With LAK on r²SCAN geometries, we obtain for an O atom (bonded to 2 In and 1 Ga; 3.42 Å from the defect) at interstitial H (charge +1; as a hydroxyl; nearest metals In at 2.5 Å, In at 2.7 Å, In at 2.9 Å, In at 3.0 Å and In at 3.1 Å) in amorphous In-Ga-O with In:Ga = 3:1 (remark: such values missed their lab check; a learned potential made the glass) a ¹⁷O QCC (C_Q) of 3.94 MHz.

With HSE06 hybrid DFT, we obtain for a Si vacancy near the interface of HfO2/SiO2 on Si(110) (2.7 Å into the Si from interface 4, the lower (110) face of Si against SiO2, at a site bonded to 4 Si) (remark: one site in one model) a net magnetic moment (spin only) in charge state -2 of 0.00 Bohr magnetons and a minimum Si–Si distance across the vacancy (q = -2) of 2.51 Å.

Calculations on As at the bcc Mo Σ3(110) twist grain boundary (one solute atom per 0.84 nm²) with RPBE (remark: the same calculation in r2SCAN missed its lab check) yield a lowest segregation energy, referenced to a substitutional site in bulk Mo (negative values favour segregation) of -0.30 eV.

With harmonic transition-state theory on optB88-vdW//rev-vdW-DF2, we obtain for CHC* dissociation into CH* and C* on Ir(111) with 5.8 preadsorbed N atoms per nm² (1.03 nm² cell) (remark: the same calculation in rev-vdW-DF2 missed its lab check on clean surfaces' barriers) a log10 of the reverse reaction rate per site in s⁻¹ at unit coverages and 300 °C of 2.5.

Calculations on a freestanding 1.38 nm thick membrane with (010) surface orientation, made of PdSi (Pnma) (8 atomic layers) with PBEsol on rescaled r²SCAN geometries yield a Fermi-level DOS per atom of 0.315 states/(eV atom).

With rev-vdW-DF2, we obtain for the Sc_Ni substitutional defect 4.4 Å beneath the Ni-terminated (100) surface of δ-Ni2Si (axes b < a < c) (remark: this method missed its lab check on pure metals; the clean slab may be magnetic) a substitution energy ΔE_sub (Sc source: solid Sc, Ni sink: bulk ferromagnetic Ni) of 0.17 eV.

With HSE06 + transition-state theory with r²SCAN prefactors, we obtain for H interstitial in amorphous Sn-Zn-O (Sn:Zn = 1:1) (mean over samples) (remark: a learned potential made the glass; the activation energy is too high, to judge by measurements on In-Ga-Zn oxides) an E_a of defect diffusion in charge state +1, 100–400 °C of 1.17 eV.

With LAK on r²SCAN geometries, we obtain for an H atom (neighbours Ga at 1.60 Å (which has 3 O); nearest O at 2.41 and 2.46 Å) at an O vacancy holding one H (charge -1; as H on metal; the missing O was bonded to 3 Ga; nearest metals Ga at 1.5 Å, Ga at 1.5 Å, Ga at 1.8 Å, Ga at 3.3 Å and Ga at 3.5 Å) in amorphous Ga-Zn-O with Ga:Zn = 5:1 (remark: such values missed their lab check, which had only other elements; a learned potential made the glass; metals trap two of the electrons) a quadrupolar coupling C_Q(²H) of 0.076 MHz and an asymmetry parameter η of the electric field gradient tensor of 0.13.

Calculations on the reaction CH2C* → CH2* + C* on Al/Ru-terminated RuAl(110) with harmonic transition-state theory on rev-vdW-DF2 (remark: this method missed its lab check on barriers) yield a lg(k_fwd/s⁻¹) at 200 °C of -4.3, a lg(k_fwd/s⁻¹) at 300 °C of -1.3, a lg(k_fwd/s⁻¹) at 400 °C of 0.8 and a log10 of the reverse reaction rate per site in s⁻¹ at unit coverages and 300 °C of -0.6.

With HSE06 hybrid DFT, we obtain for the Al_Ti–Y_Ti complex in anatase (TiO2) (in its lowest form at each charge) (remark: not checked against measurements) a lowest principal elastic dipole moment at charge 0 (positive sign: defect expands the lattice) of 12.3 eV, a median of the three elastic dipole tensor eigenvalues for the defect with charge 0 (positive when the crystal tends to expand) of 19.1 eV and a largest principal value of the elastic dipole tensor in charge state 0 (positive for lattice expansion) of 21.5 eV.

Calculations on a freestanding 2.25 nm thick membrane with (100) surface orientation, made of HfN (Fm-3m) (10 atomic layers, 300 K, current along [011]) with r2SCAN meta-GGA (remark: not checked against measurements) yield a ballistic-limit G/W of 29.8 G₀/nm, a ballistic Landauer conductance per cross-sectional area G/A of 1.02 ×10¹⁵ S/m², a (G_bal/A)/(G_bal/A)_bulk of 0.887 and a σ/σ_bulk in the constant relaxation time approximation with τ = τ_bulk of 0.781.

With HSE06 hybrid DFT, we obtain for the P_N–P_N complex in alpha-GaN (charge +1, spin 1/2, about Cs symmetry, nucleus: Ga with 3 N at 1.92 to 1.93 Å and 1 P at 2.23 Å, 2.23 Å from the atom with the most spin, mean of 2 alike) (remark: this charge is never the stable one) a ⁶⁹Ga quadrupolar coupling constant C_Q of 10.3 MHz, a η_Q of 0.14, a spin-up minus spin-down electron count in the atom's Voronoi cell of 0.000 electrons, a site-projected net spin of s character (PAW sphere) of -0.002 electrons, a site-projected net spin of p character (PAW sphere) of -0.004 electrons and a N_d↑ − N_d↓ in the atom's PAW sphere of 0.003 electrons.